Relaxed structures from a DFT study of B substituting for Si at the metastable form of the coincidence interface of Si-terminated NiSi2(111) with O-terminated α-quartz SiO2(0001)

They can include metastable forms and reference structures, such as a clean host or a free molecule. Learned potentials proposed many of the starting structures, and made any amorphous part.

A periodic cell (BNi37O48Si93), relaxed in r2SCAN with the first 33 atoms held:
179
Lattice="9.52 3.2978 0 -7.616 6.5957 0 -0.1649 -0.3403 27.5244" pbc="T T T"
Si -4.725 6.438 22.574
Si 0.007 7.894 22.567
Si -1.216 3.281 22.749
Si 3.422 4.505 22.912
O 3.299 1.285 23.177
O 0.062 6.481 23.345
O -1.65 4.631 23.546
O 7.673 2.518 23.643
O -0.281 2.346 23.702
O 2.869 5.795 23.733
O -5.008 5.403 23.787
O 3.897 3.492 24.135
Si -0.904 5.771 24.498
Si 3.814 1.872 24.638
Si 0.181 2.374 25.287
Si 2.185 5.782 25.254
Si 0.182 8.958 25.283
Si -5.48 5.61 25.359
Si 5.989 5.664 25.499
Ni -1.783 7.681 25.869
Ni 2.107 1.283 26.104
Ni 4.049 4.513 26.11
Ni 0.314 4.602 26.08
Ni -1.708 1.211 26.214
Ni 2.094 7.889 26.163
Ni -3.618 4.494 26.277
Si 0.221 0.179 26.719
Si 5.904 3.304 26.705
Si 3.986 6.716 26.737
Si 2.149 3.438 26.804
Si -1.619 3.474 26.782
Si -3.626 6.698 26.785
Si 0.19 6.78 26.765
Si -1.537 8.126 0.692
Si 2.309 1.588 0.831
Si 4.216 4.809 0.818
Si 0.436 4.878 0.821
Si -1.499 1.576 0.898
Si -3.357 4.905 0.936
Si 2.297 8.172 0.869
Ni 6.126 3.711 1.621
Ni 4.233 7.032 1.6
Ni 0.406 0.481 1.67
Ni -1.455 3.775 1.694
Ni 2.326 3.769 1.701
Ni -3.406 7.097 1.691
Ni 0.378 7.074 1.658
Si 0.432 2.666 2.418
Si 4.222 2.671 2.433
Si 6.138 5.935 2.364
Si -5.307 5.955 2.372
Si -1.5 5.983 2.423
Si 2.304 5.979 2.37
Si 0.415 9.255 2.404
Si 6.14 3.734 3.944
Si 4.23 7.052 3.928
Si 0.415 0.468 3.98
Si -1.474 3.768 3.99
Si 2.337 3.764 3.988
Si -3.392 7.086 3.983
Si 0.397 7.058 3.964
Ni 6.133 5.935 4.697
Ni -5.294 5.951 4.715
Ni 2.321 5.979 4.711
Ni 0.435 2.664 4.765
Ni 4.242 2.679 4.797
Ni -1.511 5.97 4.781
Ni 0.431 9.239 4.766
Si 2.34 1.55 5.522
Si -1.481 1.555 5.494
Si -3.405 4.832 5.513
Si 0.423 4.88 5.492
Si 4.22 4.879 5.511
Si 2.343 8.152 5.54
Si -1.48 8.166 5.569
Si 6.135 5.93 7.044
Si 0.444 2.659 7.088
Si 4.254 2.668 7.131
Si -5.27 5.961 7.074
Si -1.512 5.989 7.115
Si 2.326 5.976 7.058
Si 0.453 9.225 7.114
Ni -1.47 1.535 7.788
Ni 2.354 1.558 7.831
Ni -3.413 4.811 7.834
Ni 0.419 4.9 7.783
Ni 4.213 4.887 7.823
Ni 2.388 8.137 7.876
Ni -1.468 8.175 7.919
Si -1.466 3.753 8.512
Si 0.464 0.462 8.618
Si 2.309 3.757 8.603
Si 6.119 3.789 8.655
Si -3.375 7.026 8.652
Si 0.442 7.099 8.659
Si 4.247 7.026 8.775
Si -1.424 1.556 10.135
Si 0.391 4.977 10.141
Si 4.163 4.826 10.167
Si 2.463 1.587 10.332
Si -3.383 4.745 10.256
Si 2.457 8.142 10.301
Si -1.533 8.306 10.464
Ni -1.418 3.754 10.725
Ni 2.164 3.853 10.832
Ni 0.508 0.452 10.861
Ni 6.153 4.071 10.897
Ni -3.326 6.889 10.889
Ni 0.479 7.215 10.921
Ni 4.364 6.969 11.205
Ni 4.204 2.678 11.4
B -3.126 2.8 11.436
Si 0.414 2.634 11.615
Si -1.355 5.985 11.647
Si 8.014 2.833 11.71
Si -5.23 5.952 11.726
Si 2.17 5.965 11.731
Ni 3.955 4.866 12.461
Si -1.624 3.026 12.93
Si 3.689 2.937 13.603
Si 8.034 4.073 13.733
Si 4.066 6.695 13.655
Si -1 5.123 13.819
O 4.619 1.868 14.44
O 2.957 7.694 14.356
O -0.174 0.208 14.539
O 2.269 2.909 14.457
O 0.494 4.926 14.48
O 5.302 6.589 14.73
O 6.784 4.218 14.8
O -1.831 6.067 14.829
Si 2.184 8.754 15.328
Si 1.361 3.883 15.389
Si -2.618 7.301 15.507
Si 6.072 5.444 15.61
O 0.831 8.099 15.924
O -3.934 6.64 16.149
O 0.338 2.973 16.272
O -2.311 2.986 16.391
O 2.346 4.745 16.357
O 5.003 4.707 16.556
O -6.397 5.879 16.56
O -1.69 7.935 16.666
Si -0.18 8.174 17.189
Si -0.954 3.154 17.252
Si -4.977 6.157 17.267
Si 3.611 4.616 17.37
O -0.852 4.631 17.887
O 7.481 3.003 17.953
O -4.511 4.786 18.012
O 3.544 3.183 18.101
O 0.256 7.011 18.221
O 2.464 0.742 18.344
O -1.007 2.069 18.436
O 3.602 5.834 18.423
Si -0.325 5.709 18.972
Si 3.016 2.041 19.119
Si 7.919 4.031 19.124
Si 4.3 7.119 19.116
O -1.611 6.146 19.84
O 3.137 7.956 19.83
O 1.754 2.617 19.94
O 0.887 5.107 19.872
O -0.407 0.131 20.001
O 4.262 1.602 20.054
O 6.647 4.35 20.09
O -4.124 3.331 20.199
Si 1.132 3.812 20.825
Si -2.45 7.098 20.829
Si 2.353 8.946 20.817
Si 5.92 5.393 21.107
O -0.335 3.492 21.409
O -3.449 6.087 21.632
O 1.318 8.025 21.649
O -6.092 6.467 21.71
O -1.391 7.936 21.737
O 4.653 4.754 21.899
O 2.163 4.017 22.044
O -2.575 2.567 22.258

A periodic cell (BNi37O48Si93), relaxed in r2SCAN with the first 33 atoms held:
179
Lattice="9.52 3.2978 0 -7.616 6.5957 0 -0.1649 -0.3403 27.5244" pbc="T T T"
Si -4.725 6.438 22.574
Si 0.007 7.894 22.567
Si -1.216 3.281 22.749
Si 3.422 4.505 22.912
O 3.299 1.285 23.177
O 0.062 6.481 23.345
O -1.65 4.631 23.546
O 7.673 2.518 23.643
O -0.281 2.346 23.702
O 2.869 5.795 23.733
O -5.008 5.403 23.787
O 3.897 3.492 24.135
Si -0.904 5.771 24.498
Si 3.814 1.872 24.638
Si 0.181 2.374 25.287
Si 2.185 5.782 25.254
Si 0.182 8.958 25.283
Si -5.48 5.61 25.359
Si 5.989 5.664 25.499
Ni -1.783 7.681 25.869
Ni 2.107 1.283 26.104
Ni 4.049 4.513 26.11
Ni 0.314 4.602 26.08
Ni -1.708 1.211 26.214
Ni 2.094 7.889 26.163
Ni -3.618 4.494 26.277
Si 0.221 0.179 26.719
Si 5.904 3.304 26.705
Si 3.986 6.716 26.737
Si 2.149 3.438 26.804
Si -1.619 3.474 26.782
Si -3.626 6.698 26.785
Si 0.19 6.78 26.765
Si -1.55 8.125 0.691
Si 2.295 1.584 0.828
Si 4.198 4.812 0.816
Si 0.423 4.878 0.817
Si -1.514 1.574 0.895
Si -3.376 4.899 0.933
Si 2.284 8.175 0.865
Ni 6.105 3.713 1.609
Ni 4.21 7.032 1.608
Ni 0.361 7.077 1.646
Ni 0.39 0.483 1.671
Ni -1.47 3.773 1.684
Ni 2.307 3.768 1.695
Ni -3.424 7.09 1.687
Si 0.413 2.666 2.416
Si 4.202 2.667 2.412
Si 6.121 5.936 2.352
Si -5.328 5.957 2.37
Si -1.515 5.981 2.408
Si 2.278 5.978 2.363
Si 0.393 9.258 2.388
Si 6.104 3.739 3.927
Si 0.368 7.062 3.949
Si 4.191 7.051 3.933
Si 0.386 0.47 3.975
Si -1.5 3.766 3.975
Si 2.305 3.759 3.98
Si -3.42 7.074 3.976
Ni 6.105 5.941 4.681
Ni -5.327 5.952 4.723
Ni 2.274 5.972 4.705
Ni 0.386 9.248 4.737
Ni 0.405 2.667 4.761
Ni 4.212 2.667 4.766
Ni -1.528 5.965 4.757
Si -1.513 1.559 5.477
Si 2.307 1.556 5.516
Si -3.427 4.84 5.485
Si 0.383 4.874 5.509
Si 4.185 4.872 5.463
Si -1.515 8.158 5.541
Si 2.292 8.155 5.503
Si 6.091 5.937 7.025
Si 0.402 2.664 7.085
Si 4.201 2.652 7.102
Si -5.319 5.961 7.079
Si -1.544 5.977 7.09
Si 2.268 5.967 7.053
Si 0.389 9.232 7.079
Ni -1.515 1.548 7.768
Ni 2.309 1.56 7.831
Ni -3.437 4.824 7.795
Ni 0.366 4.888 7.816
Ni 4.168 4.867 7.75
Ni 2.303 8.145 7.818
Ni -1.52 8.155 7.874
Si -1.528 3.745 8.549
Si 0.405 0.464 8.571
Si 2.279 3.757 8.607
Si 6.081 3.776 8.582
Si -3.416 7.038 8.641
Si 4.187 7.028 8.619
Si 0.384 7.095 8.654
Si -1.458 1.528 10.118
Si 4.142 4.82 10.104
Si -3.453 4.788 10.2
Si 0.326 4.96 10.18
Si 2.337 8.2 10.251
Si 2.406 1.552 10.415
Si -1.618 8.216 10.432
Ni 0.493 0.454 10.808
Ni -1.516 3.723 10.79
Ni 2.148 3.885 10.843
Ni 6.131 3.905 10.81
Ni -3.453 6.853 10.885
Ni 4.185 7.089 10.888
Ni 0.395 7.195 10.917
B -5.34 5.953 11.068
Ni 4.143 2.679 11.382
Si 0.391 2.634 11.597
Si 2.195 6.034 11.627
Si 8.005 2.817 11.704
Si -1.445 5.969 11.685
Si 6.099 5.995 11.729
Ni 4.043 4.974 12.447
Si -1.422 3.054 13.084
Si 3.707 2.904 13.518
Si 8.075 4.041 13.752
Si -0.897 5.209 13.875
Si 3.935 6.358 14.054
O 2.291 2.949 14.381
O 2.954 7.594 14.439
O -0.126 0.142 14.528
O 4.642 1.923 14.466
O 0.599 5.036 14.555
O 6.834 4.151 14.848
O -1.746 6.143 14.88
O 5.214 6.445 15.05
Si 1.485 3.938 15.38
Si 2.203 8.718 15.368
Si -2.583 7.361 15.534
Si 6.185 5.331 15.763
O 0.847 8.091 15.978
O 2.6 4.768 16.25
O -3.892 6.668 16.165
O 0.507 3.053 16.339
O -2.147 2.933 16.375
O -6.35 5.861 16.566
O -1.681 8.004 16.713
O 5.228 4.578 16.816
Si -0.166 8.21 17.237
Si -0.827 3.175 17.275
Si -4.937 6.167 17.274
Si 3.729 4.603 17.425
O -0.818 4.664 17.884
O 7.551 3.05 17.969
O -4.463 4.811 18.04
O 3.489 3.201 18.159
O 2.455 0.751 18.343
O 0.251 7.052 18.282
O 3.635 5.868 18.413
O -0.898 2.096 18.464
Si -0.307 5.721 18.999
Si 7.947 4.088 19.145
Si 4.299 7.161 19.127
Si 3.001 2.027 19.153
O 3.099 8.007 19.772
O 0.912 5.093 19.87
O -1.6 6.12 19.87
O 1.742 2.577 19.99
O 6.634 4.442 20.039
O -0.445 0.174 20.09
O 4.268 1.583 20.053
O -4.173 3.39 20.261
Si 1.131 3.802 20.839
Si -2.444 7.088 20.841
Si 2.34 8.953 20.825
Si 5.905 5.426 21.113
O -0.346 3.502 21.406
O -3.443 6.083 21.643
O -6.084 6.455 21.704
O -1.386 7.945 21.731
O 1.326 8.006 21.652
O 4.65 4.746 21.891
O 2.158 4.016 22.055
O -2.577 2.567 22.263

A slab (BNi37O48Si93, net moment 3.8 μB), relaxed in r2SCAN with the first 33 atoms held:
179
Lattice="9.52 3.2978 0 -7.616 6.5957 0 0 0 39.92" pbc="T T F"
Si -4.725 6.438 15.118
Si 0.007 7.894 15.111
Si -1.216 3.281 15.294
Si 3.422 4.505 15.457
O 3.299 1.285 15.722
O 0.062 6.481 15.89
O -1.65 4.631 16.091
O -0.281 2.346 16.247
O 0.057 9.114 16.187
O -5.008 5.403 16.331
O 2.869 5.795 16.277
O 3.897 3.492 16.68
Si -0.904 5.771 17.042
Si 3.814 1.872 17.183
Si 0.181 2.374 17.831
Si 2.185 5.782 17.799
Si 0.182 8.958 17.827
Si -5.48 5.61 17.904
Si 5.989 5.664 18.043
Ni -1.783 7.681 18.413
Ni 2.107 1.283 18.648
Ni 0.314 4.602 18.624
Ni 4.049 4.513 18.654
Ni 2.094 7.889 18.708
Ni -3.618 4.494 18.822
Ni 7.812 4.509 18.758
Si 5.904 3.304 19.25
Si 0.221 0.179 19.264
Si 2.149 3.438 19.348
Si -1.619 3.474 19.327
Si -3.626 6.698 19.329
Si 3.986 6.716 19.282
Si 0.19 6.78 19.31
O 2.366 9.022 6.498
O -2.161 7.375 6.634
O 0.92 4.122 6.867
O 5.605 5.746 6.885
O 2.718 2.309 7.579
O 7.405 3.976 7.665
O -0.724 0.844 8.048
Si 1.933 9.235 8.041
O 4.072 2.456 8.07
Si 1.76 3.574 8.132
Si -2.754 7.575 8.123
Si 6.478 5.286 8.164
O -3.748 6.404 8.602
O 0.892 8.163 8.634
O -2.021 3.09 8.763
O 2.733 4.647 8.854
O -6.348 6.037 9.07
O 0.67 3.002 9.19
O 5.406 4.819 9.291
O -1.659 7.823 9.289
Si -4.889 6.229 9.723
Si -0.811 3.176 9.826
Si -0.18 8.155 9.832
Si 3.93 4.667 9.937
O -0.831 4.638 10.507
O 7.408 2.966 10.631
O -4.493 4.938 10.627
O 2.664 0.952 10.653
O 3.831 3.349 10.871
O 3.707 5.946 10.899
O 0.283 7.016 10.878
O -1.076 2.08 10.984
Si 3.141 2.12 11.643
Si -0.283 5.693 11.583
Si 7.877 4.063 11.708
Si 4.317 7.217 11.661
O 3.103 8.005 12.36
O 1.822 2.61 12.458
O 0.937 5.095 12.48
O -1.554 6.091 12.497
O 4.264 1.533 12.647
O 9.079 3.497 12.617
O 6.615 4.412 12.676
O 5.368 6.722 12.804
Si 1.166 3.765 13.372
Si -2.433 7.06 13.414
Si 2.333 8.979 13.363
Si 5.895 5.463 13.666
O -0.311 3.441 13.963
O -3.429 6.056 14.234
O 1.32 8.034 14.207
O -6.095 6.474 14.27
O -1.409 7.941 14.333
O 4.644 4.796 14.465
O 2.167 3.958 14.629
O -2.6 2.599 14.845
Si -1.713 7.78 20.763
Si 2.13 1.243 20.896
Si 0.257 4.532 20.888
Si 4.037 4.469 20.883
Si 2.121 7.829 20.936
Si 7.841 4.53 20.962
Si -3.54 4.551 21.004
Ni 0.224 0.138 21.733
Ni 5.941 3.373 21.675
Ni -3.592 6.745 21.748
Ni 0.203 6.733 21.716
Ni 4.045 6.691 21.675
Ni -1.639 3.427 21.753
Ni 2.143 3.429 21.761
Si -5.49 5.613 22.433
Si 2.118 5.633 22.434
Si 5.952 5.594 22.42
Si 0.226 8.918 22.448
Si 0.249 2.325 22.469
Si 4.038 2.326 22.469
Si -1.678 5.639 22.458
Si 0.223 0.13 24.04
Si -1.668 3.428 24.042
Si 2.142 3.421 24.046
Si 5.94 3.405 23.993
Si -3.584 6.736 24.035
Si 0.215 6.726 24.021
Si 4.029 6.711 24.001
Ni 0.239 2.328 24.815
Ni 4.05 2.331 24.821
Ni -5.488 5.61 24.782
Ni -1.687 5.635 24.794
Ni 2.119 5.628 24.785
Ni 5.931 5.605 24.755
Ni 0.221 8.918 24.8
Si -3.577 4.51 25.543
Si 7.84 4.527 25.547
Si 2.146 1.221 25.559
Si 0.212 4.534 25.562
Si 4.027 4.526 25.555
Si -1.679 7.821 25.595
Si 2.126 7.819 25.559
Si 0.24 2.331 27.14
Si -5.472 5.617 27.128
Si -1.694 5.642 27.126
Si 2.111 5.621 27.13
Si 5.929 5.604 27.103
Si 0.224 8.918 27.141
Si 4.058 2.317 27.155
Ni -3.567 4.496 27.844
Ni 7.842 4.534 27.846
Ni 2.166 1.224 27.86
Ni 0.19 4.543 27.868
Ni 4.021 4.515 27.87
Ni -1.67 7.817 27.926
Ni 2.127 7.818 27.864
Si 0.253 0.143 28.627
Si -1.681 3.407 28.708
Si 2.085 3.42 28.676
Si 5.957 3.42 28.681
Si -3.571 6.691 28.719
Si 0.222 6.739 28.725
Si 4.027 6.717 28.654
Si -3.577 4.446 30.213
Si 4.009 4.389 30.194
Si 7.916 4.501 30.222
Si 0.133 4.609 30.238
Si 2.134 7.848 30.24
Si 2.254 1.248 30.309
Si -1.758 7.828 30.43
Ni 0.319 0.162 30.837
Ni 1.931 3.51 30.936
Ni 6.062 3.459 30.917
Ni 4.007 6.696 30.895
Ni -1.674 3.364 31.005
Ni -3.582 6.529 30.979
Ni 0.206 6.809 31.002
Ni 4.004 2.34 31.353
Si 5.899 5.529 31.692
Si 1.988 5.699 31.732
Si 0.322 8.994 31.824
Si -5.496 5.608 31.943
Si -1.665 5.608 31.851
Si 0.27 2.28 32.108
Ni 3.783 4.675 32.431
Si 2.654 2.766 33.066
B -2.983 3.419 33.162
Si -7.388 6.64 33.224
Si 4.52 6.757 33.311
Si -1.123 3.866 33.415

A slab (Ni37O48Si94, net moment 3.8 μB), relaxed in r2SCAN with the first 33 atoms held:
179
Lattice="9.52 3.2978 0 -7.616 6.5957 0 0 0 39.92" pbc="T T F"
Si -4.725 6.438 15.118
Si 0.007 7.894 15.111
Si -1.216 3.281 15.294
Si 3.422 4.505 15.457
O 3.299 1.285 15.722
O 0.062 6.481 15.89
O -1.65 4.631 16.091
O -0.281 2.346 16.247
O 0.057 9.114 16.187
O -5.008 5.403 16.331
O 2.869 5.795 16.277
O 3.897 3.492 16.68
Si -0.904 5.771 17.042
Si 3.814 1.872 17.183
Si 0.181 2.374 17.831
Si 2.185 5.782 17.799
Si 0.182 8.958 17.827
Si -5.48 5.61 17.904
Si 5.989 5.664 18.043
Ni -1.783 7.681 18.413
Ni 2.107 1.283 18.648
Ni 0.314 4.602 18.624
Ni 4.049 4.513 18.654
Ni 2.094 7.889 18.708
Ni -3.618 4.494 18.822
Ni 7.812 4.509 18.758
Si 5.904 3.304 19.25
Si 0.221 0.179 19.264
Si 2.149 3.438 19.348
Si -1.619 3.474 19.327
Si -3.626 6.698 19.329
Si 3.986 6.716 19.282
Si 0.19 6.78 19.31
O 2.367 9.025 6.497
O -2.164 7.373 6.632
O 0.919 4.12 6.865
O 5.605 5.747 6.884
O 2.717 2.309 7.578
O 7.404 3.977 7.665
O -0.725 0.845 8.047
Si 1.933 9.237 8.04
O 4.071 2.456 8.07
Si 1.759 3.574 8.131
Si -2.755 7.575 8.121
Si 6.477 5.288 8.164
O -3.748 6.404 8.603
O 0.892 8.164 8.633
O -2.022 3.091 8.763
O 2.732 4.646 8.853
O -6.349 6.04 9.069
O 0.669 3.002 9.19
O 5.405 4.821 9.291
O -1.659 7.823 9.286
Si -4.89 6.227 9.723
Si -0.811 3.177 9.826
Si -0.18 8.155 9.83
Si 3.929 4.666 9.937
O -0.831 4.638 10.508
O 7.407 2.966 10.63
O -4.495 4.934 10.624
O 2.665 0.949 10.656
O 3.831 3.347 10.868
O 3.704 5.944 10.9
O 0.284 7.016 10.875
O -1.078 2.08 10.984
Si 3.14 2.12 11.643
Si -0.284 5.694 11.582
Si 7.877 4.062 11.707
Si 4.317 7.215 11.66
O 3.106 8.004 12.363
O 1.82 2.613 12.455
O 0.935 5.098 12.482
O -1.555 6.095 12.494
O 4.262 1.536 12.65
O 9.083 3.495 12.613
O 6.617 4.409 12.679
O 5.37 6.719 12.801
Si 1.165 3.767 13.372
Si -2.434 7.061 13.414
Si 2.334 8.978 13.363
Si 5.896 5.461 13.666
O -0.311 3.441 13.963
O -3.43 6.056 14.233
O 1.319 8.035 14.206
O -6.096 6.474 14.271
O -1.41 7.941 14.333
O 4.644 4.797 14.465
O 2.167 3.958 14.629
O -2.6 2.599 14.845
Si -1.712 7.781 20.762
Si 2.131 1.242 20.896
Si 0.257 4.534 20.888
Si 4.038 4.47 20.883
Si 2.121 7.829 20.936
Si 7.844 4.53 20.963
Si -3.539 4.551 21.004
Ni 0.226 0.137 21.737
Ni 5.942 3.374 21.673
Ni -3.591 6.745 21.747
Ni 0.203 6.735 21.719
Ni 4.046 6.69 21.676
Ni -1.637 3.429 21.751
Ni 2.142 3.428 21.759
Si -5.488 5.612 22.437
Si 2.118 5.632 22.432
Si 5.955 5.594 22.419
Si 0.249 2.325 22.471
Si 4.039 2.326 22.467
Si -1.678 5.64 22.46
Si 0.226 8.92 22.451
Si 0.227 0.131 24.044
Si -1.665 3.43 24.04
Si 2.142 3.419 24.044
Si 5.941 3.407 23.991
Si -3.582 6.736 24.034
Si 0.216 6.732 24.023
Si 4.03 6.711 24.001
Ni 0.239 2.329 24.817
Ni 4.051 2.332 24.818
Ni -5.482 5.608 24.79
Ni -1.685 5.638 24.797
Ni 2.119 5.625 24.782
Ni 5.935 5.607 24.752
Ni 0.221 8.926 24.808
Si 4.029 4.527 25.549
Si 2.148 1.222 25.56
Si -3.571 4.507 25.55
Si 0.211 4.535 25.565
Si 7.841 4.533 25.558
Si -1.678 7.825 25.597
Si 2.124 7.816 25.553
Si 0.241 2.331 27.14
Si -5.467 5.612 27.134
Si -1.692 5.647 27.127
Si 2.11 5.616 27.122
Si 5.934 5.603 27.097
Si 0.222 8.927 27.145
Si 4.058 2.317 27.151
Ni 2.169 1.222 27.865
Ni -3.556 4.488 27.86
Ni 0.187 4.542 27.876
Ni 4.023 4.515 27.861
Ni 7.844 4.547 27.87
Ni -1.67 7.825 27.933
Ni 2.121 7.808 27.853
Si 0.252 0.132 28.611
Si 4.025 6.715 28.642
Si -1.674 3.409 28.747
Si 2.093 3.422 28.665
Si 5.955 3.429 28.695
Si -3.565 6.689 28.719
Si 0.215 6.742 28.725
Si -3.566 4.446 30.222
Si 4.015 4.405 30.182
Si 7.919 4.523 30.247
Si 0.138 4.621 30.233
Si 2.124 7.841 30.219
Si 2.25 1.258 30.295
Si -1.762 7.856 30.424
Ni 0.317 0.139 30.816
Ni 1.943 3.521 30.919
Ni 6.058 3.499 30.939
Ni 4.006 6.707 30.885
Ni -3.594 6.537 30.982
Ni 0.19 6.825 31.008
Ni -1.646 3.385 31.098
Ni 4.004 2.345 31.345
Si 5.88 5.572 31.741
Si 1.988 5.705 31.708
Si 0.312 9.007 31.824
Si -5.519 5.61 31.911
Si -1.669 5.633 31.889
Si 0.307 2.202 31.992
Ni 3.787 4.677 32.426
Si 2.666 2.764 33.065
Si -7.391 6.637 33.22
Si -2.883 3.848 33.334
Si 4.264 6.791 33.325
Si -0.631 3.985 33.425

A slab (BNi37O48Si93, net moment 3.8 μB), relaxed in r2SCAN with the first 33 atoms held:
179
Lattice="9.52 3.2978 0 -7.616 6.5957 0 0 0 39.92" pbc="T T F"
Si -4.725 6.438 15.118
Si 0.007 7.894 15.111
Si -1.216 3.281 15.294
Si 3.422 4.505 15.457
O 3.299 1.285 15.722
O 0.062 6.481 15.89
O -1.65 4.631 16.091
O -0.281 2.346 16.247
O 0.057 9.114 16.187
O -5.008 5.403 16.331
O 2.869 5.795 16.277
O 3.897 3.492 16.68
Si -0.904 5.771 17.042
Si 3.814 1.872 17.183
Si 0.181 2.374 17.831
Si 2.185 5.782 17.799
Si 0.182 8.958 17.827
Si -5.48 5.61 17.904
Si 5.989 5.664 18.043
Ni -1.783 7.681 18.413
Ni 2.107 1.283 18.648
Ni 0.314 4.602 18.624
Ni 4.049 4.513 18.654
Ni 2.094 7.889 18.708
Ni -3.618 4.494 18.822
Ni 7.812 4.509 18.758
Si 5.904 3.304 19.25
Si 0.221 0.179 19.264
Si 2.149 3.438 19.348
Si -1.619 3.474 19.327
Si -3.626 6.698 19.329
Si 3.986 6.716 19.282
Si 0.19 6.78 19.31
O 2.369 9.025 6.498
O -2.163 7.373 6.633
O 0.918 4.12 6.867
O 5.605 5.747 6.883
O 2.716 2.308 7.579
O 7.405 3.976 7.664
O -0.724 0.845 8.048
Si 1.934 9.236 8.041
O 4.071 2.455 8.069
Si 1.759 3.573 8.133
Si -2.755 7.574 8.122
Si 6.478 5.287 8.162
O -3.749 6.404 8.603
O 0.891 8.163 8.632
O -2.022 3.09 8.763
O 2.732 4.647 8.853
O -6.35 6.038 9.072
O 0.669 3.002 9.193
O 5.405 4.817 9.288
O -1.66 7.824 9.287
Si -4.89 6.229 9.724
Si -0.812 3.176 9.827
Si -0.18 8.155 9.83
Si 3.929 4.666 9.936
O -0.833 4.638 10.507
O 7.408 2.966 10.629
O -4.494 4.937 10.627
O 2.664 0.952 10.655
O 3.83 3.348 10.869
O 3.707 5.946 10.897
O 0.284 7.015 10.875
O -1.078 2.081 10.985
Si 3.14 2.121 11.643
Si -0.284 5.693 11.582
Si 7.878 4.061 11.708
Si 4.319 7.215 11.66
O 3.105 8.002 12.363
O 1.821 2.611 12.457
O 0.936 5.096 12.48
O -1.554 6.094 12.496
O 4.263 1.535 12.648
O 9.083 3.494 12.613
O 6.617 4.408 12.679
O 5.371 6.719 12.801
Si 1.165 3.766 13.372
Si -2.433 7.061 13.414
Si 2.334 8.977 13.363
Si 5.896 5.461 13.666
O -0.311 3.441 13.963
O -3.429 6.056 14.233
O 1.319 8.035 14.207
O -6.095 6.473 14.27
O -1.41 7.942 14.334
O 4.644 4.796 14.466
O 2.167 3.959 14.629
O -2.6 2.599 14.845
Si -1.716 7.779 20.763
Si 2.132 1.246 20.897
Si 0.26 4.533 20.887
Si 4.039 4.47 20.884
Si 2.123 7.83 20.935
Si -3.541 4.55 21.004
Si 7.842 4.529 20.962
Ni 0.227 0.142 21.729
Ni -1.636 3.428 21.746
Ni 5.941 3.369 21.676
Ni 0.203 6.734 21.708
Ni 4.047 6.691 21.68
Ni 2.146 3.433 21.767
Ni -3.596 6.741 21.752
Si -5.495 5.613 22.442
Si 2.116 5.638 22.438
Si 5.957 5.593 22.412
Si 0.232 8.917 22.445
Si 0.251 2.327 22.47
Si 4.037 2.322 22.472
Si -1.676 5.64 22.453
Si 0.224 0.137 24.037
Si -1.659 3.431 24.034
Si 5.939 3.398 23.994
Si -3.59 6.728 24.04
Si 0.218 6.73 24.013
Si 4.036 6.712 24.005
Si 2.146 3.431 24.052
Ni 5.95 5.6 24.739
Ni 0.241 2.339 24.814
Ni 4.045 2.317 24.828
Ni -5.502 5.608 24.801
Ni -1.681 5.637 24.787
Ni 2.12 5.647 24.795
Ni 0.228 8.918 24.792
Si -3.575 4.507 25.521
Si 4.033 4.529 25.52
Si 7.854 4.52 25.547
Si 2.135 1.222 25.575
Si 0.218 4.543 25.569
Si -1.668 7.822 25.591
Si 2.114 7.827 25.602
Si 0.239 2.336 27.141
Si -5.491 5.615 27.149
Si -1.675 5.647 27.118
Si 2.113 5.639 27.142
Si 5.95 5.596 27.083
Si 0.234 8.91 27.139
Si 4.046 2.307 27.157
Ni -3.557 4.497 27.807
Ni 4.032 4.515 27.805
Ni 7.866 4.511 27.847
Ni 2.133 1.225 27.894
Ni 0.201 4.555 27.882
Ni -1.658 7.824 27.92
Ni 2.11 7.826 27.946
Si 2.113 3.447 28.637
Si -3.569 6.698 28.648
Si 4.046 6.704 28.624
Si 0.257 0.135 28.734
Si -1.666 3.398 28.668
Si 5.948 3.434 28.658
Si 0.198 6.738 28.798
Si 4.047 4.443 30.15
Si -3.555 4.463 30.157
Si 7.934 4.466 30.207
Si 2.253 1.278 30.326
Si 0.144 4.615 30.289
Si 2.119 7.852 30.346
Si -1.74 7.848 30.422
Ni 4.061 6.691 30.843
Ni -1.645 3.335 30.948
Ni 6.036 3.501 30.887
Ni 2.02 3.59 30.873
Ni -3.574 6.579 30.872
Ni 0.347 0.161 31.037
Ni 0.172 6.767 31.105
Ni 4.015 2.367 31.366
Si -5.401 5.556 31.795
Si 6.006 5.585 31.776
Si 2.052 5.725 31.775
Si 0.196 8.981 31.849
Si 0.403 2.33 31.874
Si -1.825 5.522 31.891
Ni 3.92 4.76 32.435
B -2.629 3.902 32.956
Si 2.689 2.913 33.072
Si -1.426 2.398 33.315
Si 4.733 6.998 33.283
Si 9.202 3.51 33.422
